Formula  Case  Theory  Remark  Insertion energy of the intact molecule from the gas phase to a site beside the bond in the empty glass [eV]
OSG (SiCOH) with one methyl group per three Si atoms (modeled as Si30C10O55H30)  reaction Si-CH3 + H2O → Si-OH + CH4 of one molecule with one Si-CH3 bond, at one 1.83 Å bond picked as typical, with the attacked Si bonded to O at 1.61, O at 1.63, O at 1.65 and C at 1.83 Å, and the leaving C to 3 H and 1 Si at angles of 110°, 111° and 112° to the bond  PBE0-D3(BJ) on r2SCAN+rVV10 geometries  not checked against measurements; the glass is a bond-switching model  -0.42
hydrogenated amorphous silicon carbonitride (SiCN:H) with 39% H (modelled as Si36N22C28H54)  reaction Si-H + H2 → Si-H + H2 of one molecule with one Si-H bond, at one 1.48 Å bond picked for a low transition state, with the attacked Si bonded to 1 H and 3 C, and the leaving H to 1 Si  rev-vdW-DF2 on r2SCAN+rVV10 geometries  not checked against measurements; the glass is a bond-switching model  0.23
organosilica glass (SiCOH) with equimolar CH3 and Si (model composition Si22C22O33H66)  reaction Si-O + H2 → Si-H + H-O of one molecule with one Si-O bond, at one 1.63 Å bond picked as typical, with the attacked Si bonded to 3 O and 1 C, and the leaving O to 2 Si at an angle of 133° to the bond  r2SCAN on r2SCAN+rVV10 geometries  not checked against measurements; the glass is a bond-switching model  0.22
amorphous SiBCN with 8% H (modelled as Si28B24N54C8H10)  reaction Si-N + H2O → Si-OH + H-N of one molecule with one Si-N bond, at one 1.84 Å bond picked for a low transition state, with the attacked Si bonded to 4 N, and the leaving N to 3 Si at angles of 108° and 129° to the bond  r2SCAN+rVV10  not checked against measurements; the glass is a bond-switching model; this glass's gap and easiest reactions may be those of defects  -0.93
OSG (SiCOH) with two methyl groups per three Si atoms (modeled as Si27C18O45H54)  reaction Si-O + CH3OH → Si-OCH3 + H-O of one molecule with one Si-O bond, at one 1.62 Å bond picked as typical, with the attacked Si bonded to 4 O, and the leaving O to 2 Si at an angle of 139° to the bond  rev-vdW-DF2 on r2SCAN+rVV10 geometries  not checked against measurements; the glass is a bond-switching model  -0.47
silicon-rich a-SiN:H ([H] = 13 at.%, cell composition Si52N56H16)  reaction Si-H + H2O → Si-OH + H2 of one molecule with one Si-H bond, at one 1.49 Å bond picked for a low transition state, with the attacked Si bonded to 1 H, 2 N and 1 Si, and the leaving H to 1 Si  PBE0-D3(BJ) on r2SCAN+rVV10 geometries  not checked against measurements; the glass is a bond-switching model  0.01
Hf2Si2O5N2 in non-crystalline form  reaction Hf-N + H2O → Hf-OH + H-N of one molecule with one Hf-N bond, at one 2.12 Å bond picked as typical, with the attacked Hf bonded to 3 O and 2 N, and the leaving N to 1 Si and 2 Hf at angles of 99° and 135° to the bond  rev-vdW-DF2 on r2SCAN+rVV10 geometries  not checked against measurements; a learned potential made the glass; the search is unsure in glasses with a metal  0.40
Si4O5N2 in non-crystalline form  reaction Si-O + H2O → Si-OH + H-O of one molecule with one Si-O bond, at one 1.65 Å bond picked for a low transition state, with the attacked Si bonded to 2 O and 2 N, and the leaving O to 2 Si at an angle of 91° to the bond  rev-vdW-DF2 on r2SCAN+rVV10 geometries  not checked against measurements; a learned potential made the glass  -0.05